{"compound": "periodic bulk crystal of NiCl2", "space_group": "R-3m", "system": "etch reaction NiCl2(s) + CH3CN(g) → NiCl2(CH3CN)(g)", "method": "RPBE//r²SCAN+rVV10", "remark": "only r2SCAN+rVV10 has a lab check's verdict", "overall energy of reaction per atom etched [eV]": 0.30}